Simulation summary

| crystal | symmetry | method | crystal binding energy relative to isolated atoms [eV atom⁻¹] |
|---|---|---|---|
| AlPTe3Se | P1 | AFQMC | 2.998 |